trigonal Tl<sub>3</sub>AcAs<sub>2</sub>O<sub>6</sub> (No. 164) by DFT-r2SCAN → mean Bader basin volume (Tl) 29.5 Å³, mean Bader basin volume (Ac) 20.7 Å³, mean Bader basin volume (As) 19.8 Å³, mean Bader basin volume (O) 15.3 Å³
tetragonal SrZrBi (No. 129) by r2SCAN+rVV10 → mean Bader basin volume (Sr) 21.5 Å³, mean Bader basin volume (Zr) 23.4 Å³, mean Bader basin volume (Bi) 46.0 Å³
CePN3 (Cmcm) by DFT-r2SCAN → mean Bader basin volume (Ce) 16.2 Å³, mean Bader basin volume (P) 3.6 Å³, mean Bader basin volume (N) 15.4 Å³
monoclinic RbK(OH)Cl (No. 11) by DFT-r2SCAN → mean Bader basin volume (Rb) 27.4 Å³, mean Bader basin volume (K) 21.6 Å³, mean Bader basin volume (O) 20.8 Å³, mean Bader basin volume (H) 3.8 Å³, mean Bader basin volume (Cl) 37.8 Å³
HfPd2 (Cmcm) by DFT-r2SCAN → mean Bader basin volume (Hf) 13.0 Å³, mean Bader basin volume (Pd) 18.6 Å³
monoclinic NiInZrTe<sub>3</sub> (No. 11) by r2SCAN+rVV10 → mean Bader basin volume (Ni) 14.5 Å³, mean Bader basin volume (In) 26.9 Å³, mean Bader basin volume (Zr) 14.9 Å³, mean Bader basin volume (Te) 35.4 Å³
CaMn4Al8 (I4/mmm) by DFT-r2SCAN → mean Bader basin volume (Ca) 13.2 Å³, mean Bader basin volume (Mn) 17.9 Å³, mean Bader basin volume (Al) 15.3 Å³
Cs3BiF (P21/c) by r2SCAN+rVV10 → mean Bader basin volume (Cs) 41.8 Å³, mean Bader basin volume (Bi) 62.6 Å³, mean Bader basin volume (F) 19.0 Å³
tetragonal TaNb<sub>2</sub>V (No. 123) by DFT-r2SCAN → mean Bader basin volume (Ta) 18.8 Å³, mean Bader basin volume (Nb) 18.0 Å³, mean Bader basin volume (V) 14.1 Å³
tetragonal La<sub>5</sub>Cu<sub>2</sub>Ga<sub>3</sub>Al<sub>15</sub> (No. 107) by DFT-r2SCAN → mean Bader basin volume (La) 23.2 Å³, mean Bader basin volume (Cu) 25.3 Å³, mean Bader basin volume (Ga) 28.2 Å³, mean Bader basin volume (Al) 17.0 Å³
monoclinic AgPd<sub>2</sub>F<sub>6</sub> (No. 12) by DFT-r2SCAN → mean Bader basin volume (Ag) 17.1 Å³, mean Bader basin volume (Pd) 18.8 Å³, mean Bader basin volume (F) 14.0 Å³
monoclinic AgAsO<sub>2</sub> (No. 5) by DFT-r2SCAN → mean Bader basin volume (Ag) 22.3 Å³, mean Bader basin volume (As) 14.0 Å³, mean Bader basin volume (O) 14.8 Å³
tetragonal GdAgS<sub>2</sub> (No. 92) by DFT-r2SCAN → mean Bader basin volume (Ag) 21.5 Å³, mean Bader basin volume (Gd) 16.7 Å³, mean Bader basin volume (S) 27.5 Å³
Sn4SbTe2Se (P2/m) by r2SCAN+rVV10 → mean Bader basin volume (Sn) 25.0 Å³, mean Bader basin volume (Sb) 32.7 Å³, mean Bader basin volume (Te) 36.0 Å³, mean Bader basin volume (Se) 30.2 Å³
tetragonal TlOsO<sub>4</sub> (No. 88) by DFT-r2SCAN → mean Bader basin volume (Tl) 28.2 Å³, mean Bader basin volume (Os) 12.7 Å³, mean Bader basin volume (O) 16.8 Å³
YNiCu2Ga4 (R-3m) by DFT-r2SCAN → mean Bader basin volume (Y) 16.6 Å³, mean Bader basin volume (Ni) 12.7 Å³, mean Bader basin volume (Cu) 14.4 Å³, mean Bader basin volume (Ga) 16.6 Å³
hexagonal ZrCu<sub>2</sub>Zn (No. 194) by DFT-r2SCAN → mean Bader basin volume (Zr) 14.5 Å³, mean Bader basin volume (Cu) 15.3 Å³, mean Bader basin volume (Zn) 15.1 Å³
LiSr3Be3(BO3)3F4 (R3m) by DFT-r2SCAN → mean Bader basin volume (Li) 3.6 Å³, mean Bader basin volume (Sr) 16.6 Å³, mean Bader basin volume (Be) 1.3 Å³, mean Bader basin volume (B) 1.6 Å³, mean Bader basin volume (O) 15.6 Å³, mean Bader basin volume (F) 14.8 Å³
orthorhombic Sc<sub>2</sub>AuGa<sub>3</sub> (No. 25) by DFT-r2SCAN → mean Bader basin volume (Sc) 11.7 Å³, mean Bader basin volume (Au) 25.0 Å³, mean Bader basin volume (Ga) 19.7 Å³
rhombohedral RaPb(BO<sub>3</sub>)<sub>2</sub> (No. 148) by DFT-r2SCAN → mean Bader basin volume (Ra) 28.7 Å³, mean Bader basin volume (Pb) 13.6 Å³, mean Bader basin volume (B) 1.7 Å³, mean Bader basin volume (O) 16.1 Å³
tetragonal ZnIn<sub>2</sub>Sn (No. 123) by DFT-r2SCAN → mean Bader basin volume (Zn) 19.7 Å³, mean Bader basin volume (In) 24.1 Å³, mean Bader basin volume (Sn) 27.4 Å³
orthorhombic Ti<sub>2</sub>PdPt<sub>3</sub> (No. 65) by DFT-r2SCAN → mean Bader basin volume (Ti) 9.4 Å³, mean Bader basin volume (Pd) 15.2 Å³, mean Bader basin volume (Pt) 18.9 Å³
monoclinic Pu<sub>2</sub>Cl<sub>3</sub>F<sub>2</sub> (No. 12) by r2SCAN+U → mean Bader basin volume (Pu) 21.1 Å³, mean Bader basin volume (Cl) 30.6 Å³, mean Bader basin volume (F) 13.8 Å³
orthorhombic Ti<sub>6</sub>NbPd<sub>5</sub> (No. 71) by DFT-r2SCAN → mean Bader basin volume (Ti) 10.7 Å³, mean Bader basin volume (Nb) 19.7 Å³, mean Bader basin volume (Pd) 21.3 Å³